Calculated properties

crystal; space group; case; method; result
orthorhombic AlBaLiTe₃; Cmcm, orthorhombic; -; DFT-r2SCAN; formation energy -1.2 eV atom⁻¹
CoRuAlSi; P21; -; DFT-r2SCAN; bulk modulus B_0 201 GPa
orthorhombic PbAg₂P₂; Cmcm, orthorhombic; without spin polarization; DFT-r2SCAN; "mass density 7.41 g/cm3; total DOS at the Fermi energy 0.413 per eV per atom"
hexagonal V₂CrTe₃; P6₃/mcm, hexagonal; -; r2SCAN+rVV10; total magnetic moment per atom 0.7 μ_B/atom